Formula  Space group  Case  Method  Remark  Formation energy from the elements [eV per atom]
tetragonal CrFe  P4/nmm  2 + 2 superlattice  SevenNet-0 (machine-learned potential)  not the ground state  -0.06
TaVC2  Imm2  -  revTPSS  doubtful: it includes the strain energy of another functional's geometry  -0.22
Ni2GaAl  P4/mmm  -  DFT-PBE  -  -0.51
rhombohedral BiRuO3  R3c  -  DFT-PBEsol  -  -1.04
C15 HfZn2  -  -  vdW-DF2  doubtful: it includes the strain energy of another functional's geometry  -0.20
trigonal BaSrCd4As4  P-3m1  2 + 2 superlattice  DFT-PBE  -  -0.64
orthorhombic HfIn  Pnma  -  DFT-PBEsol  -  -0.05
InGaSb2  C222  -  rSCAN  doubtful: it includes the strain energy of another functional's geometry  0.02
MoWGe2Si2  P4mm  1 + 1 superlattice  r2SCAN+rVV10  doubtful: it includes the strain energy of another functional's geometry  -0.19
orthorhombic FePtB2  Pmc21  -  SCAN  doubtful: it includes the strain energy of another functional's geometry  -0.06
trigonal ordered Hg0.5Zn0.5Te  P3m1  -  DFT (LDA)  -  -0.26
Cs4PdPtC4  P-3m1  2 + 2 superlattice  DFT (r2SCAN)  -  -0.16
HfTiNb2C2N2  P3m1  1 + 1 superlattice  PET-OMAD-S (machine-learned potential)  -  -1.17
monoclinic FeCoPd2B4  Pm  -  vdW-DF-cx  doubtful: it includes the strain energy of another functional's geometry  -0.24
tetragonal MgZnCd2O4  P-4m2  2 + 2 superlattice  WC  -  -1.58
trigonal Ta2CuAgS4  P3m1  1 + 1 superlattice  DFT-PBEsol  doubtful: it includes the strain energy of another functional's geometry  -0.83
orthorhombic Cd3STe2  Imm2  -  DFT-PBEsol  -  -0.44
GST-124  -  nanosheet  PBE+D2  doubtful: it includes the strain energy of another functional's geometry  -0.05
monoclinic ScTlSeS  P2/m  1 + 1 superlattice  PET-OMat-S (machine-learned potential)  -  -1.31
cubic Y4SbBi3  Pm-3m  -  PET-OMAD-S+D3(BJ) (machine-learned potential)  -  -1.06
cubic Ta6SnSb  Pm-3  1 + 1 superlattice  PET-OMAD-S (machine-learned potential)  -  -0.12
CdHg2Zn3Se3S3  Cm  1 + 1 superlattice  DFT (r2SCAN)  -  -0.60
orthorhombic FeCoPt4Ni2  Pmmm  1 + 1 superlattice  DFT-PBEsol  -  -0.14
monoclinic CuNiInSb  Pm  1 + 1 superlattice  DFT (r2SCAN)  doubtful: it includes the strain energy of another functional's geometry  -0.03
SrLaPd4Ge4  P4/mmm  1 + 1 superlattice  PET-OMat-S (machine-learned potential)  -  -0.78
trigonal In2AlGaO6  P-3m1  2 + 2 superlattice  MACE-MPA-0+D3(BJ) (machine-learned potential)  -  -2.23
orthorhombic Ba3SrBiSb  Pmmm  2 + 2 superlattice  DFT (r2SCAN)  doubtful: it includes the strain energy of another functional's geometry  -1.01
monoclinic HfSn3S8  Cm  -  optB88-vdW  -  -0.79
trigonal TaNbC  P3m1  -  DFT-PBEsol  doubtful: it includes the strain energy of another functional's geometry  -0.61
cubic Ni2AgSn  Fm-3m  -  DFT-PBE  doubtful: it includes the strain energy of another functional's geometry  -0.03
trigonal NaLiTeSe  P3m1  4 + 4 superlattice  PET-OMAD-S (machine-learned potential)  -  -0.73
monoclinic Ga3AlN2SbP  Pm  2 + 2 superlattice  DFT (LDA)  -  -0.36